{"formula": "Cl11FrHg5", "sg": "C2/m", "xc": "r²SCAN+rVV10", "Hg 5d orbital occupancy per atom": 9.9, "centre of gravity of the occupied Hg 5d states with respect to the top of the valence band [eV]": -5.29, "Cl 3p orbital occupancy per atom": 5.6, "centre of gravity of the occupied Cl 3p states with respect to the top of the valence band [eV]": -1.52}
{"formula": "LiNO3·3H2O", "sg": "Cmcm", "xc": "r²SCAN+rVV10", "average electron effective mass [mₑ]": 3.50}
{"formula": "C4H10Cl2NOP", "sg": "P21/c", "xc": "r²SCAN+rVV10 shifted to the HSE06 gap", "real part of the refractive index for E ∥ b at 589 nm": 1.60, "refractive index at 49° from [001] at a wavelength of 589 nm": 1.64, "n(589 nm) at 26° from the a axis": 1.64}
{"formula": "CaMn2O6Sr", "sg": "I-42m", "xc": "r²SCAN+U", "cell volume per atom [Å³ per atom]": 10.7}
{"formula": "Sr2PtSi3", "sg": "P6/mmm", "xc": "r²SCAN", "perceptual lightness L*": 67, "a*": -6, "yellowness (b*)": 0.00, "CIELAB chroma C*": 6}
{"formula": "NiSnF4", "sg": "C2/c", "xc": "r²SCAN+U", "cell volume per atom [Å³ per atom]": 15.8}
{"formula": "BeF6LuRb", "sg": "P21/m", "xc": "r²SCAN", "energy above the convex hull [meV per atom]": 0.0, "cohesive energy per atom [eV atom⁻¹]": 5.43, "crystal density [g cm⁻³]": 5.32}
{"formula": "N3Sn2Ti5", "sg": "R-3m", "xc": "r²SCAN", "σ_abs/V for a small spherical nanoparticle in water at λ = 400–700 nm [μm²/μm³]": 19, "σ_abs/V for a small spherical nanoparticle in water at λ = 700–1350 nm [μm²/μm³]": 5.0}